First-principles data

DFT-r2SCAN run on polar o-phase HfO₂ (Pca21, No. 29) with Se at an anion-site fraction of 3.12%, mechanically free, Hf₃₂O₆₂Se₂ cell, homogeneous polarization reversal along the pathway through the tetragonal polymorph (remark: not checked against measurements; the tetragonal structure is distorted) finished: energy of the polarization-reversed state with respect to the starting state, for a fixed dopant arrangement = 0.0 meV per formula unit, switched charge density along c divided by two (Ps) = 59.3 μC/cm2
DD-r2SCAN run on diamond cubic Si (space group Fd-3m), In on Si's site next to interstitial C, net spin 1 μB at charge 0 and 0 μB at charge -1 finished: ΔQ (0/-1) = 0.95 amu^½ Å, largest single-atom relaxation between charge states 0 and -1 = 0.08 Å
rev-vdW-DF2//r2SCAN+rVV10 run on NH₂/H-terminated GaN(10-10) (NH₂ on every top Ga, H on every top N) with 4.1 NH₂ nm⁻² exchanged for F, reaction NH2(surface) + 1/2 F2(g) → F(surface) + 1/2 N2(g) + H2(g), A = 0.99 nm² per surface cell (remark: not checked against measurements) finished: mean energy of reaction for building up this coverage from zero = -2.67 eV
PBEsol on HSE06 geometries run on zinc-blende SiC, Ag at the Si position (AgSi), 3C polytype, charge +1, spin 1, about C3v symmetry, nucleus: Ag with 4 C at 2.13 to 2.14 Å, part of the defect, 2.13 Å from the atom with the most spin finished: site spin magnetisation (Voronoi-cell integration) = 0.284 electrons
rev-vdW-DF2 run on the reaction Al(CH3)Cl2* → AlCl2* + CH3* on Al-terminated D023-ZrAl3(110) (remark: this method missed its lab check; the top lies below the separated reactants or products) finished: forward barrier Ea,fwd, referenced to the adsorbed reactant = 0.32 eV, energy of the activated complex relative to the reactant in the gas phase = -1.61 eV
RPBE ΔSCF on r2SCAN+rVV10 geometries run on bare Pt(111) surface, C atom (in C11H10Co2O5; bonded to 2 C and 2 Co) of the adsorbed product of the step CCTBA → CO* + C11H10Co2O5* (CCTBA dissociates at its Co-C bond), surface concentration Γ = 0.94 nm⁻² (remark: its lab check passed, but had no case like this; the program warned about the relaxation's electronic state; the product may have lower forms) finished: binding energy of the C 1s photoemission line (zero at the Fermi level, calibrated using one measured line) = 283.37 eV
LAK on r2SCAN geometries run on S-doped GaSb (F-43m, 5.5×10²⁰ cm⁻³, 3.12% of Sb sites substituted), ordered neutral dopants, r2SCAN+rVV10 lattice parameters of the pristine host, spin-orbit coupling neglected (remark: not checked against measurements) finished: conduction band edge shift ΔEc on doping (lowest split level) = -0.436 eV, spectral weight of the lowest sublevel of the split CBM = 45 %, dopant-induced shift of the second-lowest CBM sublevel = 0.058 eV, spectral weight of the second-lowest level of the split conduction band edge = 49 %
DD-PBE0 on HSE06 geometries run on baddeleyite-type HfO₂, Sr-Cu pair (Sr(Hf)–Cuᵢ), charge +2, spin 1/2, about C1 symmetry, nucleus: Hf with 7 O at 2.01 to 2.33 Å, 2.08 Å from the atom with the most spin finished: site spin magnetisation (Voronoi-cell integration) = -0.013 electrons
HSE06 + transition-state theory with a kT/h prefactor run on a regular Si-Si bond near the interface of SiO2 on Si0.5Ge0.5(001) strained to Si, 1.6 Å into the Si0.5Ge0.5 from interface 1, total charge 0, reaction: Si-Si + NH3 → Si-NH2 + H-Si (remark: one path at one site in one model; the bonds that change differ from those named; an end point may not be fully relaxed; the start differs between HSE06 and r2SCAN; not checked against measurements) finished: log₁₀ of the forward reaction rate (s⁻¹) including zero-point energy at 125 °C = -18.7, log₁₀ of the forward reaction rate (s⁻¹) including zero-point energy at 400 °C = -5.5
LAK on r2SCAN geometries run on In-Ga-Zn oxide (amorphous, 5:1:3 metal atomic ratio), In atom (bonded to 6 O; 3.63 Å from the defect) at an O vacancy holding one H (charge +1; as H on metal; the missing O was bonded to 3 In and 1 Zn; nearest metals Zn at 1.9 Å, In at 2.1 Å, In at 2.2 Å, In at 2.8 Å and Zn at 3.0 Å) (remark: such values missed their lab check, which had only other elements; a learned potential made the glass) finished: QCC C_Q for In-115 = -210 MHz
DFT-HSE06 run on monoclinic ZrO2 (space group P21/c), Ni on Zr's site, net spin 2 μB at charge +2 and 1 μB at charge +1, in a metastable form at charge +1 (remark: the same atoms are lower as another defect) finished: ΔQ (+2/+1) = 2.37 amu^½ Å, largest single-atom relaxation between charge states +2 and +1 = 0.16 Å
r2SCAN ΔSCF run on wurtzite AlN (space group P6₃mc, no. 186), Hf-Sc pair (HfAl–ScAl), charge +1, atom: Sc with 5 N at 2.02 to 2.81 Å, part of the defect (remark: such values missed their lab check, which had only other elements) finished: Sc 2p core-level shift with respect to Sc_Al in the 0 charge state = 0.51 eV, initial-state component of the Sc 2p XPS chemical shift, referenced to scandium substituting for aluminum in the 0 charge state = 0.53 eV, final-state component of the Sc 2p CLS (vs. Sc_Al with q = 0) = -0.02 eV
PBE0-D3(BJ)//ωB97X-D3(BJ) run on gas-phase dissociative electron attachment e⁻ + LaCl3(PMe3) → LaCl2(PMe3) + Cl⁻ (remark: not checked against measurements) finished: thermochemical reaction threshold ΔE(0 K) = 2.03 eV
r2SCAN+rVV10 run on β-Si₃N₄(0001) with a mixed termination of 6.0 NH₂ nm⁻² and 6.0 NH nm⁻², etch step (*N)2(*NH)Hf(NH2) + HCl(g) → (*N)2(*NH)HfCl + NH3(g) (HCl replacing NH2; Hf in place of the reacting Si atom; the site also has a dative bond to *NH), 1.50 nm² slab model (remark: the saddle covers only a later part of the step; the saddle may be that of another motion) finished: zero-point correction to the activation barrier (from the start of the path) = -0.06 eV, zero-point energy correction to the TS energy with respect to the isolated reactants = 0.18 eV
HSE06 (relaxed in HSE06) run on H interstitial in amorphous In-Ga-Sn-Zn-O with atomic ratio In:Ga:Sn:Zn = 2:1:1:2, site-averaged (remark: a learned potential made the glass; not checked against measurements; the RPA puts such levels lower in energy; some of its traps are shallow in r2SCAN, and may ionise in a larger cell) finished: (-1/+1) transition level below the conduction band = -0.81 eV, energy of the conduction band minimum relative to the (+1/-1) transition level, after any downhill hop at each charge = -0.82 eV
PBEsol + harmonic transition-state theory on rescaled r2SCAN geometries and vibrations run on TaSi₂ (space group P6₂22, no. 180), interstitial B (Bᵢ) diffusion, along the fastest axis, parallel to the (001) plane, B₂H₆ and H₂ partial pressures of 1 bar each, dilute-solution approximation, compound formation neglected (remark: not checked against measurements) finished: log₁₀[Φ/(atoms m⁻¹ s⁻¹)] at 100 °C = -18.6, log₁₀[Φ/(atoms m⁻¹ s⁻¹)] at 400 °C = 2.1, log₁₀[Φ/(atoms m⁻¹ s⁻¹)] at 800 °C = 11.8
binary-encounter-Bethe (BEB) theory on Hartree-Fock orbitals with an ωB97M-V threshold run on gaseous BCl(NH2), name: amidochloroboron (remark: this method missed its lab check) finished: maximum of the total ionization cross section σ_ion(E) for electron collisions = 7.50 Å²
rev-vdW-DF2 run on alpha-cristobalite SiO₂ (101) surface carrying 4.9 × 10¹⁴ single silanols/cm², band of the O-H stretch of weakly hydrogen-bonded OH bonded to Si (one mode per cell) at the reacting site before the step O-SiH3* + H2O → O-SiH2(OH)* + H2 (earlier: SiH3(NiPr2) binds at O-H and loses NiPr2 as HNiPr2), A_cell = 1.6 nm² finished: ⟨d⟩ of the stretching bonds = 0.974 Å
optB88-vdW//rev-vdW-DF2 run on Co(tmeda)Cl2 adsorbed on Si-terminated CoSi2(111) precovered with 2.7 N(CH3)2 per nm², 1.49 nm² cell, tmeda: tetramethylethylenediamine (remark: the same calculation in rev-vdW-DF2 missed its lab check on clean surfaces; a bond is so stretched that an adsorbate may be little more than its pieces; includes a transfer of charge that depends on the cell, and is probably overstated) finished: adsorption energy ΔE_ads (exothermic negative) = -1.96 eV
DFT-r2SCAN run on amorphous In-Ga oxide (In:Ga = 1:2), O atom (neighbours Ga at 1.83 Å (which has 4 O), Ga at 1.86 Å (4 O), In at 2.17 Å (5 O); 2.64 Å from the defect) at an O vacancy (charge 0; the missing O was bonded to 2 In and 2 Ga; nearest metals Ga at 1.5 Å, In at 1.8 Å, In at 2.2 Å, Ga at 2.5 Å and Ga at 3.7 Å) (remark: such values missed their lab check; a learned potential made the glass) finished: C_Q(¹⁷O) = 5.50 MHz, η (EFG) = 0.37
r2SCAN+rVV10 on rescaled r2SCAN geometries run on Mo₃Si (space group Pm-3n, no. 223), Ar trapped at a vacancy of Mo (remark: not checked against measurements; the small cell strains the interstitial, raising its energy) finished: log₁₀ cv for 50% Ar trapping at 100 °C (cv in vacancies per host atom) = -96.6, log₁₀ cv for 50% Ar trapping at 400 °C (cv in vacancies per host atom) = -53.7, log₁₀ cv for 50% Ar trapping at 800 °C (cv in vacancies per host atom) = -33.8
PBEsol on r2SCAN geometries run on IrO₂ (space group P4₂/mnm, no. 136), dissolved V, rich limits from the elemental reference phases or the onset of spontaneous vacancy formation, neglecting secondary compound phases (remark: not checked against measurements) finished: equilibrium activation energy for diffusion by the interstitial mechanism, relative to its most stable site (Ir-rich limit) = 4.81 eV, equilibrium activation energy for diffusion by the interstitial mechanism, relative to its most stable site (O-rich limit) = 7.46 eV
LAK on r2SCAN geometries run on In-Ga-Zn oxide (amorphous, 1:3:2 metal atomic ratio), O atom (bonded to 1 In and 2 Ga; 2.78 Å from the defect) at interstitial H (charge +1; as a hydroxyl; nearest metals Ga at 2.4 Å, Ga at 2.5 Å, Ga at 2.5 Å, Zn at 2.6 Å and In at 3.1 Å) (remark: such values missed their lab check; a learned potential made the glass) finished: C_Q(¹⁷O) = 4.33 MHz
r2SCAN+rVV10 run on adsorbed Co monomer on Ir(111) stretched biaxially by 3% finished: nearest-neighbor Ir distance at the saddle point of the minimum-barrier hop = 2.35 Å, transition-state height above the clean surface's topmost atom, for the lowest-barrier hop = 1.76 Å, QTAIM (Bader) charge at the saddle point of the lowest-barrier hop = 0.47 e, size of the adatom's Hirshfeld spin moment at the activated state of the easiest hop = 2.27 μB
RPBE on rescaled rev-vdW-DF2 geometries run on migration of the B atom from a deeper site toward the Sc-terminated (010) surface of ScSi, axes c < a < b, 1.7 B atoms/nm², from its most stable site 2.15 to 4.3 Å deep to that up to 2.15 Å deep (remark: not checked against measurements; run without spin, though it may be magnetic; the saddle leads to a state with a displaced host atom; not the effective barrier, as the route passes a lower minimum that would trap the atom) finished: transition-state energy relative to the initial state, excluding zero-point energy = 1.05 eV
r2SCAN+rVV10 run on MgSiO₃ in the amorphous state, one He atom, most stable site in a single supercell, center 2.35 Å from the nearest unperturbed host atom, shortest guest–host distance d(He–Mg) = 2.35 Å, static (remark: a learned potential made the glass) finished: rigid-host harmonic ω_max of the guest = 310 cm-1, harmonic vibrational frequency of the guest's 2nd highest mode with the glass atoms frozen = 210 cm-1, 3rd highest harmonic vibrational wavenumber of the guest in the rigid glass = 70 cm-1
DFT-r2SCAN run on MoN (space group Pnma, no. 62), interstitial Cl (Clᵢ) diffusion, stable configuration: substitutional Cl on the N sublattice plus the ejected N atom (remark: not checked against measurements; the small cell strains the interstitial, raising its energy; the small cell strains the saddle, raising its energy; an unconverged hop may be higher; a lower path may have been missed) finished: migration barrier for 3D diffusion without ZPE correction = 5.08 eV, zero-point-corrected energy barrier to three-dimensional migration = 5.06 eV
DD-PBE0 on HSE06 geometries run on zinc-blende InP (space group F-43m), P on In's site next to a vacancy of In, charge 0, spin 1/2, about Cs symmetry, nucleus: P with 4 P at 2.18 to 2.27 Å, part of the defect, 6.6 Å from the atom with the most spin (remark: a lower, rearranged state exists; the isotropic part lacks core polarization) finished: ³¹P Fermi contact hyperfine constant = -3.28 MHz, dipolar ³¹P hyperfine coupling T (A∥ = A_iso + 2T) = 0.32 MHz
DFT-HSE06 run on Ga adatom defect in free-standing monolayer WS₂ (2H phase) (remark: depends on the cell's size; the carrier is lower when delocalised; such values missed their lab check) finished: acceptor ionization energy (-1/0) = 2.79 eV, (-1/0) acceptor level below the conduction band = -0.43 eV, ε(0/-1) vs. vacuum = -3.32 eV
RPBE run on single tantalum atom on the (0001) face of zirconium (remark: the same calculation in r2SCAN+rVV10 missed its lab check on metal adatoms; the program warned about an electronic state; the slab's magnetism may be an artefact) finished: adsorption energy referenced to the isolated gas-phase atom (negative if bound) = -5.178 eV
DFT-r2SCAN run on TaN (space group P-62m, no. 189), Co at the N position (CoN) finished: Co Bader charge = -1.07 e, μ(Co) = 0 μB, relaxation volume ΔV_rel = 9.5 Å3, shortest Co-Ta interatomic distance = 2.10 Å, shortest Co-N interatomic distance = 2.15 Å
PBEsol on r2SCAN geometries run on RuAl (space group Pm-3m, no. 221), vanadium diffusion via vacancies, substitutional on the Al site, paired with V_Al (remark: the same calculation in r2SCAN missed its lab check; a lower, disordered structure isn't counted; a lower path may be missing; the vacancy wasn't relaxed in its final electronic state) finished: diffusion activation energy at constant vacancy concentration = 3.61 eV